Calculated properties

methylated a-SiO$_{2}$ slab modeling SiOCH, bearing 2.8 Si-CH$_{3}$ groups and 1.4 OH groups per nm², reaction RuCpEt(CO)2 → Ru(C5H5)Et(CO)* + CO (RuCpEt(CO)2 = dicarbonyl(cyclopentadienyl)(ethyl)ruthenium), 1.45 nm² cell, gas at 10 Pa
functional: transition-state theory on ωB97M-V//r²SCAN+rVV10
remark: r2SCAN+rVV10 missed its lab check on sticking probabilities; one patch of a glass that a learned potential made; the slab may have a lower form; with estimated vibrations
log10 of the site-normalised net rate (s⁻¹) at 150 °C, parallel reactions not considered: -18.3
log10 of the site-normalised net rate (s⁻¹) at 250 °C, parallel reactions not considered: -15.1
log10 of the site-normalised net rate (s⁻¹) at 350 °C, parallel reactions not considered: -12.9
log10 of the site-normalised net rate (s⁻¹) at 450 °C, parallel reactions not considered: -11.3

Cu$_{2}$O(100) with 5.6 bridging OH per 100 Å² (model for the native oxide on copper), reaction O-[C3H9Si]* + HfCl4 → O-HfCl3* + [C3H9Si]Cl at a full inhibitor layer of (dimethylamino)trimethylsilane (bound by SiMe3(NMe2) + H* → SiC3H9* + C2H7N; 2.8 per nm²), less one molecule per cell,, 1.43 nm² cell, gas at 10 Pa
functional: transition-state theory on rev-vdW-DF2//r²SCAN+rVV10
remark: not checked against measurements; with estimated vibrations
log10 of the site-normalised net rate (s⁻¹) at 150 °C, parallel reactions not considered: -12.7
log10 of the site-normalised net rate (s⁻¹) at 250 °C, parallel reactions not considered: -8.9
log10 of the site-normalised net rate (s⁻¹) at 350 °C, parallel reactions not considered: -7.6

amorphous HfO$_{2}$ surface bearing 6.7 OH groups per nm², reaction O-H* + RuO4 → O-RuO3(OH)*, 1.19 nm² cell, gas at 10 Pa
functional: transition-state theory on rev-vdW-DF2//r²SCAN+rVV10
remark: this method missed its lab check on sticking probabilities; a structure isn't fully relaxed; one patch of a glass that a learned potential made; the product can fall back, so it assumes a further step that takes 1 s
log10 of the site-normalised net rate (s⁻¹) at 150 °C, parallel reactions not considered: -17.4
log10 of the site-normalised net rate (s⁻¹) at 250 °C, parallel reactions not considered: -16.7
log10 of the site-normalised net rate (s⁻¹) at 350 °C, parallel reactions not considered: -16.3
log10 of the site-normalised net rate (s⁻¹) at 450 °C, parallel reactions not considered: -15.9

clean (110) facet of W, reaction Hacac → C5H7O2* + H* (by C-H scission; Hacac = acetylacetone (enol)), 1.13 nm² cell, gas at 10 Pa
functional: transition-state theory on r²SCAN+rVV10
remark: this method missed its lab check on sticking probabilities
log10 of the site-normalised net rate (s⁻¹) at 150 °C, parallel reactions not considered: 4.4
log10 of the site-normalised net rate (s⁻¹) at 250 °C, parallel reactions not considered: 4.4
log10 of the site-normalised net rate (s⁻¹) at 350 °C, parallel reactions not considered: 4.3
log10 of the site-normalised net rate (s⁻¹) at 450 °C, parallel reactions not considered: 4.3

amorphous Al$_{2}$O$_{3}$ surface bearing 7.2 OH groups per nm², reaction O-H* + Si2H6 → O-SiH2(SiH3)* + H2, 1.11 nm² cell, gas at 10 Pa
functional: transition-state theory on r²SCAN+rVV10
remark: this method missed its lab check on sticking probabilities; includes a surface proton's move; one patch of a glass that a learned potential made; the slab has a lower form; with estimated vibrations
log10 of the site-normalised net rate (s⁻¹) at 150 °C, parallel reactions not considered: -5.0
log10 of the site-normalised net rate (s⁻¹) at 250 °C, parallel reactions not considered: -4.2
log10 of the site-normalised net rate (s⁻¹) at 350 °C, parallel reactions not considered: -3.6
log10 of the site-normalised net rate (s⁻¹) at 450 °C, parallel reactions not considered: -3.2

clean (0001) facet of Ru, reaction benzotriazole → C6H5N3* (with its ring open), 1.01 nm² cell, gas at 10 Pa
functional: transition-state theory on r²SCAN+rVV10
remark: this method missed its lab check on sticking probabilities
log10 of the site-normalised net rate (s⁻¹) at 150 °C, parallel reactions not considered: 4.4
log10 of the site-normalised net rate (s⁻¹) at 250 °C, parallel reactions not considered: 4.3
log10 of the site-normalised net rate (s⁻¹) at 350 °C, parallel reactions not considered: 4.3
log10 of the site-normalised net rate (s⁻¹) at 450 °C, parallel reactions not considered: 4.3

bare Cu(111), reaction [C6H6N]* + CoCp2 → C5H5* + [C6H6N]Co(C5H5) (CoCp2 = bis(cyclopentadienyl)cobalt) at a full inhibitor layer of aniline (bound by aniline → C6H6N* + ½ H2; 5.4 per nm²), 1.48 nm² cell, gas at 10 Pa
functional: transition-state theory on rev-vdW-DF2//r²SCAN+rVV10
remark: not checked against measurements; a surface atom is drawn up, over an unknown barrier; an inhibitor lifts off the surface, over an unknown barrier; from a constrained structure, not a true saddle; the final products' energy is unknown; with estimated vibrations
log10 of the site-normalised net rate (s⁻¹) at 150 °C, parallel reactions not considered: -32.2
log10 of the site-normalised net rate (s⁻¹) at 250 °C, parallel reactions not considered: -26.3
log10 of the site-normalised net rate (s⁻¹) at 350 °C, parallel reactions not considered: -22.3

bare Mo(110), reaction MoO2Cl2 → MoO2Cl* + Cl* at a full inhibitor layer of trimethylamine (bound by NMe3 → C3H8N* + ½ H2; 3.3 per nm²), 1.54 nm² cell, gas at 10 Pa
functional: transition-state theory on r²SCAN+rVV10
remark: not checked against measurements; the product can fall back, so it assumes a further step that takes 1 s; with estimated vibrations
log10 of the site-normalised net rate (s⁻¹) at 250 °C, parallel reactions not considered: -5.2
log10 of the site-normalised net rate (s⁻¹) at 400 °C, parallel reactions not considered: -4.0
log10 of the site-normalised net rate (s⁻¹) at 550 °C, parallel reactions not considered: -3.3

amorphous TiO2 with 4.1 OH per nm², reaction HfCl4 → HfCl4* (between the inhibitors) at a full inhibitor layer of 3-hexyne (bound by hexyne + H* → C6H11*; 2.7 per nm²), 1.46 nm² cell, gas at 10 Pa
functional: transition-state theory on rev-vdW-DF2//r²SCAN+rVV10
remark: not checked against measurements; a lower path may exist; from a constrained structure, not a true saddle; one patch of a glass that a learned potential made; the top may be a constrained point on the way into the layer; with estimated vibrations
log10 of the site-normalised net rate (s⁻¹) at 150 °C, parallel reactions not considered: -5.7
log10 of the site-normalised net rate (s⁻¹) at 250 °C, parallel reactions not considered: -2.1
log10 of the site-normalised net rate (s⁻¹) at 350 °C, parallel reactions not considered: -1.1

amorphous Si3N4 with 4.3 NH2 and 4.3 NH per nm², reaction [C2H3O2]* + Mo(NMe2)4 → NMe2* + [C2H3O2]Mo(NMe2)3 (Mo(NMe2)4 = tetrakis(dimethylamido)molybdenum) at a full inhibitor layer of acetic acid (bound by AcOH + NH2* → C2H3O2* + NH3; 4.3 per nm²), 1.16 nm² cell, gas at 10 Pa
functional: transition-state theory on rev-vdW-DF2//r²SCAN+rVV10
remark: not checked against measurements; its edge-sharing tetrahedra may be unusually reactive; one patch of a glass that a learned potential made; the slab has a lower form; with estimated vibrations
log10 of the site-normalised net rate (s⁻¹) at 150 °C, parallel reactions not considered: -24.4
log10 of the site-normalised net rate (s⁻¹) at 250 °C, parallel reactions not considered: -20.3
log10 of the site-normalised net rate (s⁻¹) at 350 °C, parallel reactions not considered: -17.5

clean TiN(100), reaction [C4H9S]* + Mo(NtBu)2(NMe2)2 → NMe2* + [C4H9S]Mo(NtBu)2(NMe2) (Mo(NtBu)2(NMe2)2 = bis(tert-butylimido)bis(dimethylamido)molybdenum) at a full inhibitor layer of butanethiol (bound by BuSH → C4H9S* + ½ H2; 5.6 per nm²), less one molecule per cell,, 1.78 nm² cell, gas at 10 Pa
functional: transition-state theory on r²SCAN+rVV10
remark: not checked against measurements; from a constrained structure, not a true saddle; its electronic state is in doubt; the final products' energy is unknown; the reference layer relaxed to a lower form; with estimated vibrations
log10 of the site-normalised net rate (s⁻¹) at 150 °C, parallel reactions not considered: -67.1
log10 of the site-normalised net rate (s⁻¹) at 250 °C, parallel reactions not considered: -55.7
log10 of the site-normalised net rate (s⁻¹) at 350 °C, parallel reactions not considered: -47.9

monoclinic ZrO$_{2}$($\bar{1}$11), hydroxylated (4.5 bridging OH per nm²), reaction O-H* + HfCp(OMe)3 → O-Hf(OMe)3* + CpH (HfCp(OMe)3 = (cyclopentadienyl)trimethoxohafnium), 1.33 nm² cell, gas at 10 Pa
functional: transition-state theory on r²SCAN+rVV10
remark: this method missed its lab check on sticking probabilities; includes a rearrangement of the surface
log10 of the site-normalised net rate (s⁻¹) at 150 °C, parallel reactions not considered: 4.1
log10 of the site-normalised net rate (s⁻¹) at 250 °C, parallel reactions not considered: 4.1
log10 of the site-normalised net rate (s⁻¹) at 350 °C, parallel reactions not considered: 4.1
log10 of the site-normalised net rate (s⁻¹) at 450 °C, parallel reactions not considered: 4.0